the junction between Al0.5Ga0.5N and In0.3125Al0.5Ga0.1875N (substrate: GaN(0001)) was studied in HSE06 + SOC, where its conduction band offset ΔE_c (positive if lower in the first layer) equals -0.996 eV and its calculated bandgap of the first layer equals 4.121 eV. the junction between InAs and InP (substrate: GaAs0.3125Sb0.6875(001)) was studied in HSE06 + SOC, where its conduction band offset ΔE_c (positive if lower in the first layer) equals 0.480 eV, its valence band offset ΔE_v (positive if lower in the second layer) equals 0.441 eV, its calculated bandgap of the first layer equals 0.317 eV and its calculated bandgap of the second layer equals 1.238 eV. Experimentally, the interface of InP with InAs has a conduction band offset of 0.5 eV (InP's edge is the higher). Within HSE06 + SOC, the junction between GaAs0.4375Sb0.5625 and GaAs0.3125Sb0.6875 (substrate: AlAs0.5625Sb0.4375(110)) is found to have a conduction band offset ΔE_c (positive if lower in the first layer) of 0.133 eV, a valence band offset ΔE_v (positive if lower in the second layer) of -0.135 eV, a calculated bandgap of the first layer of 0.696 eV and a calculated bandgap of the second layer of 0.694 eV. Within a dielectric-dependent hybrid + SOC, the junction between KNb0.25Sb0.75O3 and PbSn0.5Ti0.5O3 (substrate: SrTiO3(001)) (remark: this method failed a lab check: barrier for electrons) is found to have a conduction band offset ΔE_c (positive if lower in the first layer) of 0.925 eV. Within HSE06 + SOC, Al0.875Ga0.125As0.5625P0.4375/GaAs0.6875P0.3125 on GaAs0.6875P0.3125(001) is found to have a conduction band offset ΔE_c (positive if lower in the first layer) of 0.274 eV, a valence band offset ΔE_v (positive if lower in the second layer) of -0.574 eV, a calculated bandgap of the first layer of 2.016 eV and a calculated bandgap of the second layer of 1.716 eV. the junction between La0.5Bi0.5ScO3 and BaTi0.75Ge0.25O3 (substrate: La0.5Bi0.5ScO3(001)) was studied in a dielectric-dependent hybrid + SOC (remark: this method failed a lab check: barrier for electrons), where its conduction band offset ΔE_c (positive if lower in the first layer) equals -1.341 eV. Within a dielectric-dependent hybrid + SOC, the junction between SrZrO3 and La0.5Bi0.5Sc0.75Lu0.25O3 (substrate: LaScO3(001)) (remark: this method failed a lab check: barrier for electrons) is found to have a conduction band offset ΔE_c (positive if lower in the first layer) of -0.870 eV. the junction between AlAs0.0625P0.9375 and Al0.8125Ga0.1875P (substrate: AlP0.875Sb0.125(001)) was studied in HSE06 + SOC, where its conduction band offset ΔE_c (positive if lower in the first layer) equals 0.077 eV, its valence band offset ΔE_v (positive if lower in the second layer) equals -0.077 eV, its calculated bandgap of the first layer equals 2.060 eV and its calculated bandgap of the second layer equals 2.060 eV. Within HSE06 + SOC, Cd0.25Mg0.75Se/Cd0.8125Mg0.1875S on InP(001) is found to have a conduction band offset ΔE_c (positive if lower in the first layer) of -0.610 eV, a valence band offset ΔE_v (positive if lower in the second layer) of 0.189 eV, a calculated bandgap of the first layer of 2.855 eV and a calculated bandgap of the second layer of 2.433 eV. Within a dielectric-dependent hybrid + SOC, the junction between NaTaO3 and La0.5Bi0.5ScO3 (substrate: GdScO3(001)) (remark: this method failed a lab check: barrier for electrons) is found to have a conduction band offset ΔE_c (positive if lower in the first layer) of 0.521 eV. the junction between Cd0.5Mg0.5Te and CdS0.1875Se0.3125Te0.5 (substrate: CdSe0.4375Te0.5625(001)) was studied in HSE06 + SOC, where its conduction band offset ΔE_c (positive if lower in the first layer) equals -0.879 eV, its valence band offset ΔE_v (positive if lower in the second layer) equals 0.016 eV, its calculated bandgap of the first layer equals 2.073 eV and its calculated bandgap of the second layer equals 1.210 eV. the junction between In0.5Ga0.5As0.375P0.625 and GaAs (substrate: GaAs(001)) was studied in HSE06 + SOC, where its conduction band offset ΔE_c (positive if lower in the first layer) equals 0.019 eV, its valence band offset ΔE_v (positive if lower in the second layer) equals -0.175 eV, its calculated bandgap of the first layer equals 1.461 eV and its calculated bandgap of the second layer equals 1.304 eV.